## MoS2 [P63/mmc], 2H polytype, in shear on (0001) along [1-100], other stresses relaxed
optB88-vdW results
true shear stress (at 5.7% shear strain): 0.47 GPa
true shear stress (at 6.1% shear strain): 0.45 GPa
true shear stress (at 7% shear strain): 0.34 GPa

## unsupported 6-cation-layer HfO2 (-111) slab cleaved from the monoclinic P21/c phase, bare 2×1 supercell of 87 Å² with 2 Y substituting for Hf and 1 O vacancy, dopants in cation layer 2 from the surface
r²SCAN+rVV10 results
remark: not checked against measurements; includes a move of the O vacancy to the surface; the k-mesh can miss a band edge
ionisation energy (face near the dopants): 6.50 eV
ionisation energy (far face): 6.84 eV
electron affinity (face near the dopants): 2.29 eV
electron affinity (far face): 2.63 eV
calculated band gap (counting any surface states): 4.2 eV

## GaInO4Zn [R3m], substitutional Ta on the Zn site, ordered model, q = +3, n_def = 1×10²⁰ cm⁻³, without phonon-carrier scattering
HSE06 (partly with r²SCAN force constants) + T-matrix and Boltzmann transport results
remark: the same calculation in r2SCAN missed its lab check on dopants that give free carriers; the defect's scattering is probably a little low; the real, disordered material conducts heat much less well
mean phonon-defect scattering rate (0.5 THz): 0.076 ns⁻¹
mean phonon-defect scattering rate (1 THz): 1.8 ns⁻¹

## surface reaction WO2Cl2_ad → WO2Cl_ad + Cl_ad on Si-terminated WSi2(112) (tetragonal phase) in the presence of 12.9 coadsorbed O per nm², simulation cell of 1.24 nm² in the surface plane
optB88-vdW//rev-vdW-DF2 results
remark: the same calculation in rev-vdW-DF2 missed its lab check on clean surfaces' barriers; the surface itself rearranges; an adsorbed state may be short-lived; it may split as it lands; may include a further rebuilding of the surface
activation barrier from the adsorbed reactant: 0.97 eV

## zircon-type O4SiZr, substitutional N on the O site next to substitutional P on the Si site, charge +1, spin 1/2, about Cs symmetry, nucleus: O with 1 P at 1.54 Å and 2 Zr at 2.20 to 2.42 Å, 2.43 Å from the atom with the most spin
DD-PBE0 on HSE06 geometries results
isotropic ¹⁷O hyperfine coupling a: 0.19 MHz
axial ¹⁷O hyperfine coupling b (A∥ = a + 2b): -3.52 MHz
quadrupole coupling eQVzz/h of ¹⁷O: -5.28 MHz
net spin on the atom (in its Voronoi cell): 0.018 electrons

## (1-102) surface of α-Al2O3 with 12.3 HF per nm² adsorbed on the clean surface, removal of one surface atom as AlF3(g), lateral cell area of 1.22 nm²
RPBE//r²SCAN+rVV10 results
remark: not checked against measurements; a rebuilt layer, which a real surface needn't reach; an upper bound
removal energy (at the easiest site found, with any ligands taken from the surface): 1.28 eV

## SeZn [F-43m], Na on Zn's site at the Se core of the 30° Shockley partial, Burgers vector 1/6⟨112⟩ on the (111) glide plane, line ∥ ⟨110⟩, lowest core energy found, defect spacing 16.0 Å along the line
r²SCAN results
remark: this method missed its lab check in Si; the core shifts or is rebuilt, so it depends on the defects' spacing; includes the potential of a charged line, which depends on the cell
binding energy to the dislocation (positive if they attract, Fermi level 0.59 eV above the valence band): 1.14 eV
binding energy to the dislocation (positive if they attract, Fermi level 1.77 eV above the valence band): 0.19 eV

## Si-O bond breaking by HF(aq) plus H3O⁺(aq) in SiO2 modeled as a Si(OH)3-OSi(OH)2F cluster, associative reaction path, 1 M etchant as a preformed complex, 3 added explicit waters
ωB97M-V/SMD//B3LYP-D4 results
remark: this method missed its lab check; a lower path may exist
gas-phase electronic part of the Gibbs energy barrier at 25 °C: -82.8 kJ/mol
continuum solvation part of the Gibbs energy barrier at 25 °C: 54.6 kJ/mol
zero-point part of the Gibbs energy barrier at 25 °C: 22.8 kJ/mol
thermal enthalpy part of the Gibbs energy barrier at 25 °C: -6.9 kJ/mol
entropic (-TΔS) part of the Gibbs energy barrier at 25 °C: 72.2 kJ/mol

## amorphous In-Ga-Zn oxide (In:Ga:Zn = 1:2:1), O atom (bonded to 1 In and 2 Ga; 3.18 Å from the defect) at an O vacancy holding two H (charge 0; as two H on metals; the missing O was bonded to 1 In, 1 Ga and 1 Zn; nearest metals Zn at 1.8 Å, Ga at 2.1 Å, In at 2.6 Å, Ga at 3.1 Å and Ga at 3.2 Å)
r²SCAN results
remark: such values missed their lab check; a learned potential made the glass
quadrupole coupling C_Q of ¹⁷O: 5.21 MHz
field-gradient asymmetry η: 0.61

## Al2Cu [I4/mcm], C-F pair (interstitial C and interstitial F), theta phase, supercell of 96 atoms when defect-free
RPBE on rescaled r²SCAN geometries results
remark: not checked against measurements; the interaction reaches far, so further shells and periodic images may matter; only an order of magnitude, with no vibrational entropy
log10 of the equilibrium pairing constant (the pairs' concentration over the product of the lone atoms', all per host atom, in dilute solution at 100 °C): 3.7
log10 of the equilibrium pairing constant (the pairs' concentration over the product of the lone atoms', all per host atom, in dilute solution at 400 °C): 2.5

## baddeleyite-type HfO2, substitutional N on the O site next to interstitial Cu, charge 0, on the O site with 4 Hf at 2.14 to 2.25 Å, atom: N with 1 Cu at 1.92 Å and 4 Hf at 2.16 to 2.27 Å, part of the defect
r²SCAN ΔSCF results
remark: such values missed their lab check
core-level N 1s binding-energy shift (relative to N on O's site at charge -1): 0.86 eV
initial-state part of the N 1s shift (relative to N on O's site at charge -1): 0.91 eV
final-state (screening) part of the N 1s shift (relative to N on O's site at charge -1): -0.05 eV

## splitting of surface-bound RhCl3 into surface-bound RhCl2 and Cl on the Al/Rh-terminated (110) face of RhAl already carrying 15.8 adsorbed rhodium atoms per square nanometer, simulation cell of 1.01 nm² in the surface plane
rev-vdW-DF2 results
remark: this method missed its lab check on clean surfaces' barriers; the surface itself rearranges; it may split as it lands
activation barrier from the adsorbed reactant: 0.20 eV

## zincblende AsGa, substitutional B on the Ga site next to substitutional O on the As site, charge 0, spin 1/2, about C3v symmetry, nucleus: Ga with 4 As at 2.44 to 2.49 Å, 3.9 Å from the atom with the most spin, mean of 6 alike
r²SCAN on HSE06 geometries results
remark: this charge is never the stable one; the isotropic part lacks core polarization; in a test radical the isotropic part was over 25% off the all-electron value
isotropic ⁶⁹Ga hyperfine coupling a: 51.0 MHz
axial ⁶⁹Ga hyperfine coupling b (A∥ = a + 2b): 1.64 MHz

## C at the N site near the interface of pseudomorphic Al0.25Ga0.75N on a GaN(0001) substrate, 3.6 Å into the Al0.25Ga0.75N from interface 1, the Ga face, (0001), of GaN against Al0.25Ga0.75N
HSE06 results
remark: one site in one model; shallow levels aren't counted
stable charge with the Fermi level at the VBM of GaN: 1 e
stable charge with the Fermi level at the CBM of GaN: -1 e

## hydroxylated (001) face of anatase-phase TiO2 bearing 4.7 terminal OH groups per square nanometer, Si atom (bonded to C and 3 Cl, and to O of the surface) of intact adsorbed Si(nPr)Cl3, surface coverage 0.78 nm⁻²
HSE06 ΔSCF on r²SCAN+rVV10 geometries results
remark: not checked against measurements; the real surface's full reconstruction is left out
core-level Si 2p3/2 binding-energy shift (relative to Si bonded to C and 3 Cl in gaseous Si(nPr)Cl3): -0.95 eV

## 2-atom Mg cluster on TiN(111) capped by 1 ML F occupying the N sites of the following layer, no reaction with the surface
r²SCAN+rVV10 results
remark: this method missed its lab check; an idealized termination
energy of the heaped or upright form less the flat-lying form: -0.07 eV